4H-silicon carbide (space group #186), point defect Cᵢ, 4H polytype, charge +1, spin 1/2, about C1 symmetry, nucleus: C with 1 C at 1.31 Å and 2 Si at 1.82 to 1.83 Å, part of the defect and with the most spin by r2SCAN on HSE06 geometries (remark: in a test radical the isotropic part was over 25% off the all-electron value) => ¹³C Fermi contact term a 74.4 MHz, ¹³C anisotropic hyperfine parameter b (A∥ = a + 2b) 50.8 MHz